Li3Ni2OsO6 [C2/m]; r²SCAN+U shifted to the HSE06 gap; calculated absorption onset relative to the band gap: 0.11 eV; absorption threshold for vertical transitions at α = 10 μm⁻¹: 3.21 eV; direct contribution to the absorption coefficient at 589 nm: 0.00 per μm; photovoltaic efficiency limit of a 0.5 μm film from direct optical transitions: 7.6 %
Ba2ScPuO6 [Fm-3m]; r²SCAN; conduction-band effective mass: 9.20 m_e
LiPt7 [Fm-3m]; r²SCAN; orbital-resolved DOS at EF for Pt 5d (eV⁻¹ per Pt atom): 1.18
NaNp3Rb4S8 [R-3m]; r²SCAN+rVV10; calculated VBM-to-CBM gap of the insulating spin channel: 2.68 eV
AlPt2Zr [P6_3/mmc]; r²SCAN; ⟨V_Bader⟩(Zr): 13.1 Å^3; ⟨V_Bader⟩(Pt): 24.6 Å^3; ⟨V_Bader⟩(Al): 6.3 Å^3
Cu2IrY6 [Immm]; r²SCAN; bulk resistivity times mean free path along the axis where the product is largest: 45.5 ×10⁻¹⁶ Ω m²
ordered W0.25Mo0.75S2 [P-6m2]; r²SCAN+rVV10; EFG tensor eigenvalue Vzz for W: -17.7 ×10²¹ V/m²; EFG asymmetry (W): 0.00
Ca5MgSe6 [C2/m]; r²SCAN+rVV10; EFG tensor eigenvalue Vzz for Mg: -0.081 ×10²¹ V/m²; EFG asymmetry (Mg): 0.20; Mg NQCC (absolute value): 0.388 MHz; highest ν_NQR(Mg): 0.116 MHz
GeNTe [Cm]; r²SCAN+rVV10; Ge 4s orbital occupancy per atom: 1.8; normalized first moment of the occupied Ge 4s projected density of states about the VBM: -7.10 eV; Ge 4p orbital occupancy per atom: 2.1; normalized first moment of the occupied Ge 4p projected density of states about the VBM: -2.55 eV; N 2p orbital occupancy per atom: 3.0; normalized first moment of the occupied N 2p projected density of states about the VBM: -7.24 eV
Ga2Mg6Pt [P-62m]; r²SCAN; ħω_p (intraband, unscreened): 5.23 eV; smallest eigenvalue of the unscreened plasma frequency tensor: 5.12 eV; ħω of the lowest plasmon: 12.03 eV; localised surface plasmon Q factor (−ε1/ε2) for 633 nm light: 0.84; solar absorptance αs (opaque): 25 %; luminous transmittance T_lum for a 10 nm thin film: 17 %
AuPZr3 [Cmcm]; r²SCAN; volume per atom: 20.6 A^3/atom
Ca2AgSn8 [P4/mmm]; r²SCAN; compression modulus: 50 GPa
GeInIrO6 [P-31c]; r²SCAN; Ge NQCC (absolute value): 10.8 MHz; highest ν_NQR(Ge): 1.81 MHz; EFG tensor eigenvalue Vzz for O: -8.58 ×10²¹ V/m²; EFG asymmetry (O): 0.32; O NQCC (absolute value): 5.31 MHz; highest ν_NQR(O): 1.56 MHz
CaH2O7P2 [C2/c]; r²SCAN; rate of change of the band gap with pressure: 71.7 meV/GPa; calculated ∂Eg/∂(ln V): -3.39 eV; calculated logarithmic volume derivative of the minimum direct bandgap: -3.19 eV; hydrostatic bulk modulus: 47.3 GPa
Ba3In2Pd [C2/c]; r²SCAN; ⟨V_Bader⟩(Ba): 34.2 Å^3; ⟨V_Bader⟩(Pd): 37.5 Å^3; ⟨V_Bader⟩(In): 44.1 Å^3
Br7MoTl3 [Cm]; r²SCAN+U+rVV10; modulus of the Mo atomic spin moment with SO coupling: 2.23 μB
InMg6Zn [P-6m2]; r²SCAN; L*: 94; a*: 0.00; CIELAB yellow-blue coordinate b*: -1; chroma C*: 1
Cu2HfP2 [P-3m1]; r²SCAN; ε2 at 3 eV excluding the intraband (Drude) term: 18; ε2 at 5 eV excluding the intraband (Drude) term: 9.6
AgAuN2Sr4 [Amm2]; r²SCAN; mean Bader charge on strontium atoms: 1.38 e; mean Bader charge on silver atoms: -0.67 e; mean Bader charge on gold atoms: -0.95 e; mean Bader charge on nitrogen atoms: -1.94 e
CrNPtTi2 [P4/mmm]; r²SCAN; bulk resistivity times mean free path along the axis where the product is largest: 18.5 ×10⁻¹⁶ Ω m²
SrBe2AsP [I4mm]; r²SCAN; mean Bader charge on strontium atoms: 1.47 e; mean Bader charge on beryllium atoms: 1.60 e; mean Bader charge on arsenic atoms: -2.28 e; mean Bader charge on phosphorus atoms: -2.39 e
AlBa2MoO6 [I4/mmm]; r²SCAN+U shifted to the HSE06 gap; n⊥c (λ = 589 nm): 2.30; RI at 589 nm (along c): 2.43
I5La2 [P2_1/m]; r²SCAN+rVV10; elastic stiffness constant C46: -3.1 GPa
AuCdO2 [P-1]; r²SCAN; ⟨V_Bader⟩(Cd): 14.9 Å^3; ⟨V_Bader⟩(Au): 19.7 Å^3; ⟨V_Bader⟩(O): 11.6 Å^3
Ba2PuS6Th [P2_1/c]; r²SCAN+rVV10; conduction-band effective mass at 14° from the normal to the (001) plane: 6.1 m_e; effective mass of electrons along the crystallographic b axis: 12 m_e; conduction-band effective mass at 14° from the a axis: 15 m_e
NiPt4Al [Cmmm]; r²SCAN; elastic stiffness constant C11: 330 GPa; elastic stiffness constant C12: 193 GPa; elastic stiffness constant C13: 207 GPa; elastic stiffness constant C22: 312 GPa; elastic stiffness constant C23: 191 GPa; elastic stiffness constant C33: 326 GPa
BaAl2Sb2 [R-3m]; r²SCAN+rVV10; reflectance (λ = 450 nm): 46 %; reflectance (λ = 550 nm): 42 %; reflectance (λ = 633 nm): 40 %; reflectance (λ = 650 nm): 40 %
A15 IrTi3; r²SCAN; average titanium spin moment with its induced spin polarisation included: 0.42 μB
L12 LaPd3; r²SCAN; ωp: 4.64 eV; root mean square (RMS) electron velocity on the Fermi surface: 8.16 ×10⁵ m/s; interconnect figure of merit ρλ: 18.9 ×10⁻¹⁶ Ω m²
InMoSn [Fddd]; r²SCAN; ε2 at 3 eV excluding the intraband (Drude) term: 17; ε2 at 5 eV excluding the intraband (Drude) term: 16
SrCuSn [P-6m2]; r²SCAN; orbital-resolved DOS at EF for Sr 4d (eV⁻¹ per Sr atom): 0.31; orbital-resolved DOS at EF for Cu 3d (eV⁻¹ per Cu atom): 0.11; orbital-resolved DOS at EF for Sn 5s (eV⁻¹ per Sn atom): 0.015; orbital-resolved DOS at EF for Sn 5p (eV⁻¹ per Sn atom): 0.72
Ag2CaCl6Sr [R3]; HSE06; calculated smallest direct gap: 4.07 eV; calculated E_gap with SO coupling: 4.04 eV